formula	space group	functional	result
Li5NbO5	C2/m	hybrid DFT (HSE06)	calculated band gap Eg 4.64 eV
NbOBr2	Cm, monoclinic	r2SCAN+rVV10	calculated lowest direct bandgap 1.30 eV